Calculations on Ba3Sc2O6 in #139 with AMSET (r2SCAN's bands fitted to HSE06's, with spin-orbit coupling) yield a p-type carrier mobility at room temperature computed with AMSET of 7.62 cm²/Vs, an AMSET-calculated p-type power factor maximized over carrier concentration at room temperature of 4.8 μW/(cm K²), an AMSET-predicted Seebeck coefficient α at nh = 10¹⁹ cm⁻³ and T = 300 K of 323 μV/K, a p-type zT_max at room temperature for an assumed κ_lat of 0.12, a μh (AMSET, 300 K, second-best axis) of 11 cm²/Vs and a polar optical phonon scattering rate of holes in the pure crystal at room temperature of 131.3 per ps.
Calculations on InAlO3 in #194 (temperature: 300, carriers: holes, doping: 19) with AMSET, without screening, in r2SCAN with spin-orbit coupling yield a p-type carrier mobility at room temperature computed with AMSET of 14.1 cm²/Vs, an AMSET-predicted Seebeck coefficient α at nh = 10¹⁹ cm⁻³ and T = 300 K of 481 μV/K and an AMSET-calculated p-type power factor maximized over carrier concentration at room temperature of 10.3 μW/(cm K²).
With AMSET without the carriers' screening of phonons (r2SCAN's bands fitted to HSE06's, with spin-orbit coupling), we obtain for Cu2CdSiSe3S in Cm a p-type carrier mobility at room temperature computed with AMSET of 67 cm²/Vs, an AMSET-calculated p-type power factor maximized over carrier concentration at room temperature of 9.2 μW/(cm K²), an AMSET-predicted Seebeck coefficient α at nh = 10¹⁹ cm⁻³ and T = 300 K of 281 μV/K, a p-type zT_max at room temperature for an assumed κ_lat of 0.21, a μh (AMSET, 300 K, second-best axis) of 37 cm²/Vs and a polar optical phonon scattering rate of holes in the pure crystal at room temperature of 45.6 per ps.
Calculations on HgCd2S3 in #36 (temperature: 300, bands: hse06, carriers: holes, doping: 19) with AMSET without the carriers' screening of phonons (r2SCAN's bands fitted to HSE06's, with spin-orbit coupling) yield a p-type carrier mobility at room temperature computed with AMSET of 12 cm²/Vs, a μh (AMSET, 300 K, second-best axis) of 13 cm²/Vs, a relative contribution of polar optical phonons to hole scattering in the pure crystal at room temperature of 90 %, a polar optical phonon scattering rate of holes in the pure crystal at room temperature of 125.8 per ps, a hole drift mobility μ computed using AMSET at a carrier density of 10¹⁹ cm⁻³ and 300 K of 10 cm²/Vs and a σ (p = 10¹⁹ cm⁻³, 300 K, AMSET) of 15 S/cm.
With AMSET in r2SCAN with spin-orbit coupling, we obtain for Ag3SbTe3 in #148 (temperature: 300, carriers: holes, doping: 19) a p-type carrier mobility at room temperature computed with AMSET of 68 cm²/Vs and an AMSET-predicted Seebeck coefficient α at nh = 10¹⁹ cm⁻³ and T = 300 K of 326 μV/K.
Calculations on wurtzite-stannite copper zinc silicon sulfide with AMSET without the carriers' screening of phonons (r2SCAN's bands fitted to HSE06's, with spin-orbit coupling) yield a p-type carrier mobility at room temperature computed with AMSET of 40 cm²/Vs, an AMSET-predicted Seebeck coefficient α at nh = 10¹⁹ cm⁻³ and T = 300 K of 302 μV/K, a μh (AMSET, 300 K, second-best axis) of 22 cm²/Vs, a polar optical phonon scattering rate of holes in the pure crystal at room temperature of 44.2 per ps, a relative contribution of polar optical phonons to hole scattering in the pure crystal at room temperature of 96 % and a σ (p = 10¹⁹ cm⁻³, 300 K, AMSET) of 30 S/cm.
Calculations on stannite Cu2ZnSiTe4 in #121 with AMSET without the carriers' screening of phonons (r2SCAN's bands fitted to HSE06's, with spin-orbit coupling) yield a p-type carrier mobility at room temperature computed with AMSET of 300 cm²/Vs, an AMSET-calculated p-type power factor maximized over carrier concentration at room temperature of 20.6 μW/(cm K²), an AMSET-predicted Seebeck coefficient α at nh = 10¹⁹ cm⁻³ and T = 300 K of 255 μV/K, a p-type zT_max at room temperature for an assumed κ_lat of 0.44, a μh (AMSET, 300 K, second-best axis) of 295 cm²/Vs and a polar optical phonon scattering rate of holes in the pure crystal at room temperature of 13.1 per ps.
With AMSET without the carriers' screening of phonons (r2SCAN's bands fitted to HSE06's, with spin-orbit coupling), we obtain for Cu2BeSiTe4 in #121 a p-type carrier mobility at room temperature computed with AMSET of 803 cm²/Vs, an AMSET-calculated p-type power factor maximized over carrier concentration at room temperature of 16.2 μW/(cm K²), an AMSET-predicted Seebeck coefficient α at nh = 10¹⁹ cm⁻³ and T = 300 K of 186 μV/K, a p-type zT_max at room temperature for an assumed κ_lat of 0.27, a μh (AMSET, 300 K, second-best axis) of 869 cm²/Vs and a polar optical phonon scattering rate of holes in the pure crystal at room temperature of 5.6 per ps.
With AMSET, without screening, in r2SCAN with spin-orbit coupling, we obtain for Ga4GeSb2Se in I-42m (temperature: 300, carriers: holes, doping: 19) a p-type carrier mobility at room temperature computed with AMSET of 360 cm²/Vs, an AMSET-predicted Seebeck coefficient α at nh = 10¹⁹ cm⁻³ and T = 300 K of 229 μV/K and an AMSET-calculated p-type power factor maximized over carrier concentration at room temperature of 19.4 μW/(cm K²).
With AMSET without the carriers' screening of phonons (r2SCAN's bands fitted to HSE06's, with spin-orbit coupling), we obtain for CaMgGeO4 in #62 a p-type carrier mobility at room temperature computed with AMSET of 4 cm²/Vs, an AMSET-calculated p-type power factor maximized over carrier concentration at room temperature of 2.3 μW/(cm K²), an AMSET-predicted Seebeck coefficient α at nh = 10¹⁹ cm⁻³ and T = 300 K of 468 μV/K, a p-type zT_max at room temperature for an assumed κ_lat of 0.07, a μh (AMSET, 300 K, second-best axis) of 4 cm²/Vs and a polar optical phonon scattering rate of holes in the pure crystal at room temperature of 105.4 per ps.